First-principles data

crystal  space group  theory  result  experiment
Cs2CrO3  C2/c, #15  r²SCAN+U  density 5.20 g/cm^3; ΔE vs. competing phases 37 meV per atom  -
Sr2AuSb  Fm-3m  r²SCAN  density 6.68 g/cm^3; ΔE vs. competing phases 18 meV per atom; cohesive energy Ec 3.46 eV/atom  -
K2BeZnAs2  Pmmn, #59  r²SCAN+rVV10  density 3.48 g/cm^3; cohesive energy Ec 2.81 eV/atom  -
SrPd3Si2  Imma, #74  r²SCAN  density 7.32 g/cm^3; cohesive energy Ec 4.69 eV/atom; density of states at the Fermi level 0.48 per eV per atom  -
MnPd2  Pnma, #62  GGA-PBE  density 9.89 g/cm^3; ΔE vs. competing phases -11 meV per atom; cohesive energy Ec 4.04 eV/atom; density of states at the Fermi level 0.32 per eV per atom  -
RbLuCdF6  P-3, #147  r²SCAN  density 6.09 g/cm^3; ΔE vs. competing phases 128 meV per atom; cohesive energy Ec 4.62 eV/atom  -
KBiHfS4  P21/m  r²SCAN+rVV10  density 4.70 g/cm^3; cohesive energy Ec 4.53 eV/atom  -
vanadium dioxide (VO2)  Amm2, #38  r²SCAN+U  density 4.65 g/cm^3  VO2 (P21/c): density = 4.65 g/cm³
CsHgScF6  Pmmm, #47  r²SCAN+rVV10  density 4.75 g/cm^3; ΔE vs. competing phases 116 meV per atom; cohesive energy Ec 4.30 eV/atom  -
K2MnBr6  I4/m, #87  r²SCAN+U+rVV10  density 3.88 g/cm^3; ΔE vs. competing phases 45 meV per atom  -
BaZnPb  P63/mmc, #194  r²SCAN  density 6.86 g/cm^3; ΔE vs. competing phases 19 meV per atom; cohesive energy Ec 2.66 eV/atom; density of states at the Fermi level 0.13 per eV per atom  -
NH4HPCl3  P21, #4  r²SCAN+D4  density 1.65 g/cm^3; ΔE vs. competing phases 36 meV per atom  -
Rb2Li3I5  C2/m  r²SCAN+rVV10  density 3.87 g/cm^3; ΔE vs. competing phases 1 meV per atom; cohesive energy Ec 2.89 eV/atom  -
RbMo2F7  Fm-3m, #225  r²SCAN+U  density 4.82 g/cm^3; ΔE vs. competing phases 291 meV per atom  -
Ag2Ni2TiO5  Pm, #6  r²SCAN+U  density 6.49 g/cm^3; ΔE vs. competing phases 19 meV per atom  -
LuOCl  Pmmn  r²SCAN+D4  density 6.01 g/cm^3; ΔE vs. competing phases 63 meV per atom  -
ordered CsBa0.5Sr0.5F3  Fm-3m, #225  GGA-PBE  density 4.10 g/cm^3; ΔE vs. competing phases 32 meV per atom; cohesive energy Ec 4.56 eV/atom  -
ZrTaB4  P6/mmm, #191  GGA-PBE  density 9.00 g/cm^3; ΔE vs. competing phases -20 meV per atom; cohesive energy Ec 7.41 eV/atom; density of states at the Fermi level 0.22 per eV per atom  -
RbBaAlF6  F-43m  r²SCAN  density 4.44 g/cm^3; ΔE vs. competing phases 4 meV per atom; cohesive energy Ec 5.14 eV/atom  -
TlCuCoWO6  P-1, #2  r²SCAN+U  density 7.26 g/cm^3  -
KVMoF6  Pmmm  r²SCAN+U+rVV10  density 3.57 g/cm^3; ΔE vs. competing phases 51 meV per atom  -
perovskite calcium ferrate(IV)  Pnma, #62  r²SCAN  density 4.54 g/cm^3; ΔE vs. competing phases -31 meV per atom; cohesive energy Ec 5.33 eV/atom; density of states at the Fermi level 0.16 per eV per atom  -
Ba2Fe6O11  C2/m  r²SCAN+U  density 5.02 g/cm^3  -
TiNbV  Fmm2, #42  r²SCAN  density 6.42 g/cm^3; ΔE vs. competing phases 92 meV per atom; cohesive energy Ec 5.20 eV/atom; density of states at the Fermi level 1.26 per eV per atom  -